First-principles data

Zr3TiS4Se4 [Cm] was studied in vdW-DF-C09 (remark: doubtful: it includes the strain energy of another functional's geometry), where its mixing enthalpy with respect to P63mc ZrSSe and P63mc TiSSe equals 14.20 meV/atom.